Calculated properties

- C24H32Br6N4Pb (space group P-1): r2SCAN+rVV10 formation energy -0.21 eV/atom
- Bi2 La4 Sb1 Se1 (space group P2/m, monoclinic): r2SCAN+rVV10 formation energy -1.59 eV/atom
- Ta1 Zn6 Zr1 (space group P4/mmm, tetragonal): r2SCAN formation energy -0.19 eV/atom
- Cr4 Ga3 N3 Sc2 (space group C2/c, monoclinic): r2SCAN formation energy -0.84 eV/atom